Simulation summary

formula, case, method, remark, "Ga 1s binding energy shift without final-state effects, relative to the Ga average in the defect-free film [eV]", initial-state gallium 1s core-electron binding energy minus that of the same atom without the defect [eV]
amorphous In-Ga oxide (In:Ga = 1:5), "Ga atom (bonded to 4 O; to 5 O without the defect; 3.70 Å from the defect) at an O vacancy (charge 0; the missing O was bonded to 1 In and 2 Ga; nearest metals Ga at 1.3 Å, Ga at 1.4 Å, In at 2.6 Å, Ga at 3.3 Å and In at 3.7 Å)", DFT-r2SCAN, not checked against measurements; a learned potential made the glass; with the core hole its sign may differ, -0.07, -0.08
melt-quenched amorphous InGaZnO₄ (quench rate 270 K/ps), "Ga atom (bonded to 4 O; 3.21 Å from the defect) at interstitial H (charge +1; as a hydroxyl; nearest metals Zn at 2.6 Å, In at 2.6 Å, In at 2.7 Å, Zn at 2.9 Å and Ga at 3.2 Å)", DFT-r2SCAN, "not checked against measurements; a learned potential made the glass; includes a lasting rearrangement of the glass; without the cell's charged background, about 0.2 eV higher per unit of positive charge; with the core hole its sign may differ", 0.29, 0.06
amorphous Ga-Zn oxide (Ga:Zn = 2:1), "Ga atom (bonded to 4 O; 3.32 Å from the defect) at an O vacancy holding two H (charge 0; as two H on metals; the missing O was bonded to 2 Ga and 1 Zn; nearest metals Ga at 2.0 Å, Zn at 2.0 Å, Ga at 2.3 Å, Ga at 3.2 Å and Ga at 3.2 Å)", DFT-r2SCAN, not checked against measurements; a learned potential made the glass; with the core hole its sign may differ, -0.08, -0.02
amorphous oxide of Ga and Zn in the atomic ratio 5:1, "Ga atom (bonded to 5 O; 2.89 Å from the defect) at an O vacancy with one H 2.9 Å away (charge -1; as H on metal; the missing O was bonded to 3 Ga; the metals nearest to the vacant site are Ga at 1.6 Å, Ga at 1.6 Å, Ga at 2.1 Å, Ga at 3.4 Å and Ga at 3.4 Å)", DFT-r2SCAN, "not checked against measurements; a learned potential made the glass; metals trap two of the electrons; without the cell's charged background, about 0.2 eV higher per unit of positive charge; with the core hole its sign may differ", 0.07, 0.04